DFT results

* BiNbO₄ (#36), under uniaxial strain of -2% in the [010] direction: r2SCAN meta-GGA longest distance from Nb to its first shell of neighbours 2.175 Å, mean transverse strain 0.252 %
* ordered Ta₀.₇₅Nb₀.₂₅N (#44), -0.5% equibiaxial strain in (010): r2SCAN meta-GGA longest distance from Nb to its first shell of neighbours 2.237 Å, strain normal to the (010) plane 0.177 %
* Zr₂NbReS₈ (#44), under uniaxial strain of -1.5% in the [001] direction: r²SCAN+D3(BJ) longest distance from Nb to its first shell of neighbours 2.499 Å, mean transverse strain 0.408 %
* TiHf₂NbO₈ (#8), under uniaxial strain of -1.2% in the [001] direction: r2SCAN meta-GGA longest distance from Nb to its first shell of neighbours 2.046 Å, mean transverse strain 0.453 %
* foordite (SnNb₂O₆), +1.5% equibiaxial strain in (001): r2SCAN meta-GGA longest distance from Nb to its first shell of neighbours 2.183 Å, strain normal to the (001) plane -1.083 %
* R-Nb2O5 (C2/m), +2.4% uniaxial strain along [001]: HSE06 hybrid DFT longest distance from Nb to its first shell of neighbours 2.314 Å, mean transverse strain -0.366 %
* ZrNb₃Si₂ (#42), +2% equibiaxial strain in (010): r2SCAN meta-GGA longest distance from Nb to its first shell of neighbours 3.416 Å, strain normal to the (010) plane -1.274 %
* Li₃NbS₂Se₂ (#35), -1.6% equibiaxial strain in (100): HSE06 hybrid DFT longest distance from Nb to its first shell of neighbours 2.390 Å
* NbPd₂ (#71), +1.2% equibiaxial strain in (001): r2SCAN meta-GGA longest distance from Nb to its first shell of neighbours 2.865 Å, strain normal to the (001) plane -0.920 %
* Nb₅Ru (#65): r2SCAN meta-GGA longest distance from Nb to its first shell of neighbours 3.341 Å
* Zr₃NbTi₂Ge₄ (#38), -1.6% equibiaxial strain in (100): r2SCAN meta-GGA longest distance from Nb to its first shell of neighbours 2.789 Å, strain normal to the (100) plane 1.475 %
* ordered Nb₀.₅Ta₁.₅C (#12), -1.5% equibiaxial strain in (001): r2SCAN meta-GGA longest distance from Nb to its first shell of neighbours 2.202 Å, strain normal to the (001) plane 1.110 %
* TaNbB3 (Amm2), +1% uniaxial strain along [010]: r2SCAN meta-GGA longest distance from Nb to its first shell of neighbours 2.551 Å, mean transverse strain -0.245 %
* Nb₃TaVN₅ (#8), -1% equibiaxial strain in (001): r2SCAN meta-GGA longest distance from Nb to its first shell of neighbours 2.273 Å, strain normal to the (001) plane 0.611 %
* Nb₃B₄ (#71), +0.8% equibiaxial strain in (010): r2SCAN meta-GGA longest distance from Nb to its first shell of neighbours 2.602 Å, strain normal to the (010) plane -0.522 %
* NbRu4Al3 (Cmmm): r2SCAN meta-GGA longest distance from Nb to its first shell of neighbours 3.060 Å